Simulation summary

formula; symmetry; case; method; remark; result
wurtzite CoO(0001) with 5.7 bridging OH per nm² (a model of cobalt's native oxide); -; MoCl5 adsorbed, 1.40 nm² cell; r2SCAN+rVV10; includes a rearrangement of the surface; "supercell dipole moment change due to adsorption, positive when the positive end points to the vacuum -0.80 e Å; ΔE_ZPE of adsorption 0.04 eV; entropy of adsorption in the harmonic approximation at 250 °C and 1 bar -184 J/(mol K)"
a-HfO2 with 6.7 OH/nm²; -; reaction O-H* + AlEt3 → O-AlEt2* + C2H6 (first ligand exchange), 1.19 nm² surface cell; r2SCAN+rVV10; "this method missed its lab check on barriers; one patch of a glass that a learned potential made"; "surface reaction barrier from the adsorbed reactant, E_act 0.45 eV; apparent activation energy (TS relative to the separated reactants) -1.55 eV; ΔE‡_rev (adsorbed products) 2.08 eV"
gas-phase dissociation GaCl(NEt2) → GaCl + NEt2; -; -; PBE0-D3(BJ)//ωB97X-D3(BJ); not checked against measurements; energy required to break the bond at T = 0 K 0.80 eV
dissociative electron attachment to gas-phase SeH(CF3) yielding Se(CF3)⁻ + H; -; -; CCSD(T)//ωB97X-D3(BJ); not checked against measurements; thermochemical threshold Eth(0 K) 0.34 eV
O vacancy in the near-interface region of crystalline monoclinic HfO2(001) on amorphous SiO2; -; 2.5 Å into the monoclinic HfO2 from interface 1, total charge 0, reaction: among the atoms of the O vacancy + H2, a step that breaks Hf-H and forms Hf-H and Hf-H; HSE06; "one path at one site in one model; a more direct path may be much lower; a doubtful saddle; no saddle lies above both ends; the path dips below its end; the products have a lower arrangement; not checked against measurements"; ETS − EFS 0.95 eV
diamond cubic Si; Fd-3m; Ge on Si's site next to a vacancy of Si, charge +1, spin 1/2, about Cs symmetry, nucleus: Si with 4 Si at 2.36 Å, 5.92 Å from the atom with the most spin; DD-PBE0 on HSE06 geometries; sensitive to the k-mesh; Voronoi spin population of the atom 0.017 electrons
(110) surface of molybdenum with a 2×1 superstructure of oxygen in threefold hollows at half-monolayer coverage; -; "C atom (bonded to 3 H and C; one of 2 alike) of intact adsorbed AlMe2(OiPr), surface coverage 0.89 nm⁻²"; r2SCAN on r2SCAN+rVV10 geometries; at best metastable, as a reacted form is lower; "ground-state QTAIM charge of C 0.01 e; QTAIM charge of C in the presence of the core hole, including the hole's charge -1.12 e; Bader electrons gained by the adsorbate upon core-hole creation (overestimates the charge transfer) 0.29; full span of initial-state C 1s XPS shifts within the set of like atoms (highest − lowest) 0.07 eV"
bare Cu(111); -; "reaction [C4H10N]* + Hf(NMe2)4 → NMe2* + [C4H10N]Hf(NMe2)3 (Hf(NMe2)4 = tetrakis(dimethylamido)hafnium) at a full inhibitor layer of butylamine (bound by BuNH2 → C4H10N* + ½ H2; 6.1 per nm²), 1.48 nm² cell, gas at 10 Pa"; transition-state theory on rev-vdW-DF2//r2SCAN+rVV10; "not checked against measurements; a surface atom is drawn up, over an unknown barrier; an inhibitor lifts off the surface, over an unknown barrier; from a constrained structure, not a true saddle; includes a rearrangement of the surface; the final products' energy is unknown; the top may be a constrained point on the way into the layer; with estimated vibrations"; "log10 of net reaction events per site per second at 150 °C, disregarding competing reactions -36.9; log10 of net reaction events per site per second at 250 °C, disregarding competing reactions -30.9; log10 of net reaction events per site per second at 350 °C, disregarding competing reactions -26.8"
InAs; F-43m; Bi on As's site at the intrinsic stacking fault on (111), charge 0; HSE06 on r2SCAN geometries (VASP); not checked against measurements; E_seg at the site nearest the fault plane, negative for binding -0.005 eV
a-InGaZnO4 (cooled at 3 K/ps) with interstitial Cl; -; at a site where it rests at charge -1 as a chloride ion, with Cl bonded to Ga at 2.47 Å, In at 2.55 Å, Zn at 2.75 Å, Fermi level at the conduction band minimum, against ½Cl2; r2SCAN; "a learned potential made the glass; not checked against measurements; one site in one model; includes a lasting rearrangement of the glass"; E_form, charge state -1 -0.78 eV
shorted FeCAP made of (111)-oriented Pca21 Hf0.5Zr0.5O2 and Ru(0001) electrodes; -; 6 cation planes thick, ordered alloy, at +1% biaxial strain, hcp Ru strained to fit the film, abrupt single-domain model, polarization counted from cubic fluorite; LDA on r2SCAN+rVV10 geometries; "the same calculation in r2SCAN+rVV10 missed its lab check; includes any change in the interface's bonding"; change in electron Schottky barrier height on polarization reversal (P away from minus toward the electrode) -0.18 eV
surface reaction Si3H8(ads) + Cl(ads) → SiH3SiH2SiH2(ads) + HCl(ads) on Co/Si-terminated CoSi(100); -; -; RPBE//rev-vdW-DF2; an adsorbate has partly split; reaction barrier referenced to the separately adsorbed reactants 1.20 eV
In in place of Hf at the 180° domain wall on (010) in polar orthorhombic (Pca21) Hf0.5Zr0.5O2; -; with the tetragonal pattern reversed and the polar layers in register, which is locally Pbca, cations ordered in planes that alternate along c, charge -1, defect at (0, 0, 0) of the non-polar parent's cell, one defect per 53 Å² of wall, wall moving with oxygen crossing the cation plane; r2SCAN on r2SCAN+rVV10 geometries; "not checked against measurements; uncorrected for its images' field, which can attract the wall"; "energy barrier for the DW to step through the point defect, easy direction of motion 0.891 eV; harder-direction activation barrier for a domain-wall step across the defect 0.918 eV; overall activation energy for the domain wall to cross the defect, easier direction 0.892 eV; overall energy barrier for the domain wall to pass the defect, harder direction 0.918 eV"
reaction 2 NiCp2(g) + SiH4(g) → Ni2Si(s) + 4 CpH(g); -; -; rev-vdW-DF2; this method missed its lab check, putting depositions too far uphill; "ΔE_rxn (electronic) -3.65 eV; reaction free energy at 200 °C with each gas at 1 bar -4.15 eV; reaction free energy at 300 °C with each gas at 1 bar -4.30 eV; reaction free energy at 400 °C with each gas at 1 bar -4.44 eV"
a-SiO2 (4.1 OH/nm²); -; "reaction [C6H5O3P]H* + MoCl5 → [C6H5O3P]MoCl4* + HCl at a full inhibitor layer of phenylphosphonic acid (bound by PhPO3H2 + OH* → PC6H6O3* + H2O; 3.4 per nm²), surface cell area 1.45 nm², p = 10 Pa"; transition-state theory on r2SCAN+rVV10; "not checked against measurements; a chelated product may be lower; from a constrained structure, not a true saddle; one patch of a glass that a learned potential made; the products lie above the transition state; the slab has a lower form; with estimated vibrations"; "log10 of net reaction events per site per second at 250 °C, disregarding competing reactions -5.7; log10 of net reaction events per site per second at 400 °C, disregarding competing reactions -4.1; log10 of net reaction events per site per second at 550 °C, disregarding competing reactions -3.0"
tetragonal W5Si3; I4/mcm; off-center O on the W site, Wyckoff position 16k, occupied by W; RPBE; not checked against measurements; "formation energy above that of the most favorable O site, at the W-rich extreme where the formation energy of a native defect falls to zero 0.49 eV; formation energy above that of the most favorable O site, at the Si-rich extreme where the formation energy of a native defect falls to zero 0.28 eV; formation energy relative to the most stable O site, at the midpoint of the chemical potential range 0.28 eV"
gaseous CoH(CO); -; name: carbonylhydridocobalt; B2GP-PLYP-D3(BJ)//ωB97X-D3(BJ); "not checked against measurements; the double hybrid and the other functionals disagree"; "EA (adiabatic) 0.31 eV; anion vertical detachment energy 0.46 eV"
Ge(111) surface with each topmost Ge atom bonded to one H atom; -; etch step (*Ge)3GeH + HF(g) + H2O(g) → (*Ge)2GeHF + *GeH + H2O(g) (HF breaking the Ge-Ge back bond, with H2O as the proton's relay), 1.25 nm² surface cell; r2SCAN+rVV10; its k-points omit Γ, so the gap may be too wide; vacuum-aligned lowest unoccupied level of the product slab, free of gaseous products -3.39 eV
a-InGaZnO (In:Ga:Zn = 1:3:2); -; "O atom (bonded to 3 Ga; 2.62 Å from the defect) at interstitial H (charge -1; as H on metal; nearest metals Ga at 1.6 Å, Ga at 2.5 Å, Zn at 2.8 Å, Zn at 2.9 Å and Zn at 3.4 Å)"; HSE06 on r2SCAN geometries; "such values missed their lab check; a learned potential made the glass; usually not the lowest form at this charge; includes a lasting rearrangement of the glass"; ¹⁷O QCC (C_Q) 6.64 MHz
freestanding Ga2O3 membrane with (001) faces and 6 cation layers, taken from the β polymorph (C2/m); -; indexed on a 12.2 × 3.0 × 5.8 Å cell, 2×1 cell, with 1 × (O replaced by 2 F) on each face per 37 Å² cell; r2SCAN+rVV10; not checked against measurements; "mean bond length of surface oxygen with 4 cation neighbours 2.03 Å; mean QTAIM charge of surface O with 4 nearest-neighbour cations -1.30 e"
gas-phase reaction SrCp2 → SrCp + Cp; -; -; a collision-limit estimate on ωB97M-V//PBE0-D3(BJ); not checked against measurements; "log10 of the upper limit to the high-pressure-limit rate constant (s⁻¹) at 200 °C -23.4; log10 of the upper limit to the high-pressure-limit rate constant (s⁻¹) at 300 °C -16.0; log10 of the upper limit to the high-pressure-limit rate constant (s⁻¹) at 400 °C -10.8"
otherwise Cl-covered Si(001)-2×1; -; "reaction C2H2(g) → C2H2* (addition to dangling bonds; one C atom bonds to each site) at the two atoms of one dimer (bare Ge and bare Ge), 2.36 nm² cell"; ωB97M-V//r2SCAN+rVV10 with a CCSD(T) cluster correction; r2SCAN+rVV10 missed its lab check on barriers; "surface reaction barrier from the adsorbed reactant, E_act 0.37 eV; apparent activation energy (TS relative to the separated reactants) -0.34 eV; energy barrier of the reverse step 1.88 eV"
wet-etch step in which aqueous OH⁻ breaks the Ga-As bond of the GaAs cluster model Ga(OH)2(H2O)-AsH2; -; 3 additional explicit water molecules, 1 M etchant, hydrolysis; ωB97M-V/C-PCM//B3LYP-D4; "this method missed its lab check; the metal has fewer neighbors than in many solids, so may react far more easily than its film; the metal may hold too few waters; ωB97M-V's barriers on metals are below measured ones"; "Gibbs free energy barrier at 25 °C (largest rise from the reactants or any preceding minimum) 78.7 kJ/mol; log10 of the Eyring rate constant per bond (s⁻¹) at 25 °C and 1 M etchant -1.0"
appearance of O⁺ from gaseous IrOF2 under electron impact (co-products: IrF2 + 2 e⁻); -; -; B2GP-PLYP-D3(BJ)//ωB97X-D3(BJ); "not checked against measurements; includes a large, rough spin-orbit shift"; thermochemical threshold Eth(0 K) 18.07 eV
CoCl2(10-14); -; reaction Co(py)* + 2 Cl* → Co vacancy + CoCl2(py)(g) (py = pyridine) at a top Co atom (originally bonded to 5 Cl), 1.49 nm² surface cell; r2SCAN+rVV10; not checked against measurements; E_des of the etch product 2.71 eV
anatase TiO2(101) following replacement of oxygen by bromine on the bare surface, 3.4 O/nm² removed and 2 Br added per O; -; reaction O(surface) + 2 HBr(g) → 2 Br(surface) + H2O(g), 1.16 nm² surface cell; r2SCAN+rVV10; not checked against measurements; "average reaction energy from zero to this coverage -0.93 eV; mean energy of reaction for raising the coverage from 2.6 per nm² to this value -0.34 eV"
cubic Y2O3; Ia-3; Na on Y's site, on the 8a site with 6 O neighbours at a mean 2.28 Å; r2SCAN with HSE06 band edges + a polaron self-interaction correction; -; "zero-phonon line for electron capture in charge state -1 4.14 eV; lattice reorganization energy λ (e⁻ capture, initial q = -1) 1.12 eV; mean phonon energy ħω for electron capture at q = -1 49 meV; Huang–Rhys factor (lower bound) for electron capture in the -1 charge state 22.9; classical electron capture barrier ΔEb (initial charge -1) 2.02 eV; spectral width of the emission at room temperature (e⁻ capture, initial q = -1) 0.64 eV"
interstitial O in a stack of monoclinic HfO2(001) between TaC(001) electrodes; -; 2.6 Å from the electrode's outer plane at interface 1, 7.5×10¹³ per cm²; HSE06; "one site in one model; the defect moves or rebonds away from this site; includes a wider rearrangement of the stack; not checked against measurements"; defect formation energy at the electrode Fermi level, referenced to O2 molecules -3.62 eV
a-InGaZnO (In:Ga:Zn = 4:2:3); -; "O atom (neighbours Ga at 1.86 Å (which has 4 O), Ga at 1.94 Å (6 O), Zn at 1.98 Å (4 O), In at 2.40 Å (6 O); 3.49 Å from the defect) at interstitial H (charge -1; as H on metal; nearest metals Zn at 1.7 Å, In at 2.0 Å, Ga at 2.5 Å, Zn at 3.0 Å and In at 3.1 Å)"; LAK on r2SCAN geometries; "such values missed their lab check; a learned potential made the glass; usually not the lowest form at this charge; includes a lasting rearrangement of the glass"; "¹⁷O QCC (C_Q) -2.22 MHz; EFG tensor asymmetry 0.78"
SiCl4 on Si-terminated Mo5Si3(110); -; -; detailed balance with unit sticking on r2SCAN+rVV10//rev-vdW-DF2; the same calculation in rev-vdW-DF2 missed its lab check on binding energies; "desorption rate constant at 200 °C, log10(k/s⁻¹) 11.8; desorption rate constant at 300 °C, log10(k/s⁻¹) 12.3; desorption rate constant at 400 °C, log10(k/s⁻¹) 12.7"
Cl on the Si site at the coincidence interface between B20 CoSi(001) and O-terminated α-quartz SiO2(0001); -; area per solute 1.54 nm², supercell with 8:7 surface cells, rotation angle 0°, in-plane strains in SiO2 of 2.9% and 1.8%; PBEsol; "not checked against measurements; an idealized interface, with no sites tried inside the SiO2; the partner has distorted; the host has moments that may be an artifact; the interface was relaxed in a higher electronic state; the solute relaxes over 1 Å off that site"; solute segregation energy to the energetically preferred site from a substitutional site in bulk CoSi (negative if bound) -4.15 eV
In-Ga-O in the amorphous phase (In:Ga at. ratio 1:2); -; O atom (neighbours Ga at 1.92 Å (which has 4 O), In at 2.05 Å (5 O), In at 2.14 Å (6 O)), melt-quench model no. 2, without defects; LAK ΔSCF on r2SCAN geometries; "not checked against measurements; a learned potential made the glass"; O 1s core-level binding energy shift relative to the O average in the defect-free film -0.62 eV